{"formula": "L21 MnFe2Ga", "sg": "Fm-3m", "xc": "HSE06", "remark": "not the ground state; doubtful", "lowest optical phonon at the zone centre (negative if imaginary) [cm⁻¹]": -126.3}
{"formula": "C16 Zr2Ni", "sg": "I4/mcm", "xc": "SCAN+rVV10", "density of states within about 0.2 eV of the Fermi level [states/eV per atom]": 0.929}
{"formula": "AgInSeS", "sg": "I212121", "xc": "HSE06", "formation energy [eV per atom]": -0.55}
{"formula": "IrB", "sg": "Cmcm", "case": "on the lattice of NiB", "xc": "LDA", "calculated band gap [eV]": 0.00}